DFT results

| Compound | System | Method | Remark | log10 of the equilibrium fractional coverage by the intact molecule at 250 °C, ignoring reactions |
|---|---|---|---|---|
| a-Al$_2$O$_3$ (7.2 OH/nm²) | bis(ethylcyclopentadienyl)ruthenium adsorbed on a full inhibitor layer of acetic acid (bound by AcOH + OH* → C2H3O2* + H2O; 5.4 per nm²), less one molecule per cell,, A = 1.11 nm², P = 10 Pa | transition-state theory on rev-vdW-DF2//r2SCAN+rVV10 | not checked against measurements; one patch of a glass that a learned potential made; the reference layer relaxed to a lower form; the slab has a lower form; with estimated vibrations | -7.5 |